Computed values

Formula & Symmetry & Theory & Remark & Calculated bandgap energy [eV] \\
\hline
Na3HoCl6 & P21/c & HSE06 & 4f levels left out & 6.80 \\
monoclinic KAgSe$_{2}$ & #15 & HSE06 & - & 1.58 \\
orthorhombic Zr$_{6}$Co$_{2}$Sn & #71 & r2SCAN & - & 0.00 \\
monoclinic CsLiFe$_{2}$Cl$_{8}$ & #12 & HSE06 & - & 3.54 \\
triclinic C$_{14}$H$_{34}$B$_{18}$CoOS$_{4}$ & #1 & r2SCAN+rVV10 & - & 0.28 \\
rhombohedral Ti$_{8}$C$_{4}$O$_{3}$N & #166 & r2SCAN & - & 0.00 \\
orthorhombic HfTi$_{2}$Se & #63 & r2SCAN & - & 0.00 \\
Rb2Th(AsO4)2 & P21/c & HSE06 & - & 6.16 \\